Calculated properties

Q: What does PBEsol give for orthorhombic La2OS2 (space group Pnma)?
A: The formation energy is -2.73 eV per atom.

Task: estimate the PBEsol result for the (001) cubic Li2Pt3B surface (space group P4332) (film thickness 6.8 Å).
Answer: work function 4.57 eV

Task: estimate the PBEsol+U result for the neutral point defect H_i in monoclinic HfZrTi2O8 (space group P2) (36 atoms per supercell) (remark: doubtful).
Answer: net spin moment of the cell 0.475 μB and largest spin moment on one atom 0.353 μB

Task: estimate the r2SCAN+rVV10 result for a sheet of trigonal SnSTe (space group P3m1) (number of layers: 3) (remark: doubtful).
Answer: work function 5.05 eV

Task: estimate the LAK result for the neutral point defect Ta_Sn (site 1 of 2) in monoclinic TaSn3Se8 (space group P2/m) (24-atom supercell, elemental reference states) (remark: doubtful: it includes the strain energy of another functional's geometry).
Answer: formation energy -1.45 eV

Q: What does PBE give for a sheet of InGaTeSe (remark: doubtful)?
A: The ionization potential is 5.30 eV.

Task: estimate the r²SCAN result for the (10-10) trigonal LiSbTe2 surface (space group P-3m1) (film thickness 7.4 Å).
Answer: ionization potential 5.18 eV

Q: What does PW91 give for hexagonal Mn3Sn (space group P63/mmc)?
A: The net magnetic moment is 1.29 μB per atom.